Computed values

Formula & Space group & Functional & Crystallographic density D$_{x}$ [g/cm^3] & Energy relative to competing phases [meV atom⁻¹] & Cohesive energy (E$_{coh}$) [eV atom⁻¹] & measured \\
\hline
orthorhombic Ag$_{2}$CdGeS$_{4}$ & Pna2$_{1}$ & r2SCAN+rVV10 & 4.84 & -12 & 3.44 & density = 4.827 g/cm³ (orthorhombic, Pna2_1, X-ray density) \\